{"formula": "hydroxylated anatase TiO2(001), with 4.7 terminal OH per nm²", "case": "recoil ejection of O from the surface, primary knock-on atom O, 1.62 Å deeper than the outermost atom, 2 O–Ti bonds to the slab, directed along the normal toward vacuum, 1.28 nm² cell, 0 K", "xc": "r2SCAN", "mean O–Ti anchoring bond length, pre-kick [Å]": 1.81, "q(O) of the kicked atom (Bader partitioning, before recoil) [e]": -1.05, "mean Bader charge ⟨q_Ti⟩ of its bonding partners before the recoil [e]": 2.23}